| crystal | case | theory | remark | C_Q (e²qQ/h) of ¹⁷O [MHz] | quadrupolar asymmetry parameter ηQ |
|---|---|---|---|---|---|
| InGaZnO4 (amorphous, quench rate = 3 K/ps) | O atom (bonded to 2 Ga and 1 Zn; 2.75 Å from the defect) at an O vacancy holding two H (charge +2; as one H on metal and a hydroxyl; the missing O was bonded to 1 In, 1 Ga and 2 Zn; nearest metals Ga at 1.9 Å, Zn at 2.1 Å, Zn at 2.5 Å, In at 2.6 Å and Ga at 3.5 Å) | DFT-r2SCAN | such values missed their lab check; a learned potential made the glass; includes a lasting rearrangement of the glass | 4.24 | 0.75 |